DFT results

formula, space group, functional, density [g/cm³], mean distance to the nearest neighbour [Å], lattice constant a [Å], mean distance from the Ru site to its 6 nearest neighbours [Å]
RuBiO3, Pm-3m, r²SCAN, 9.632, 2.140, 3.952, 1.976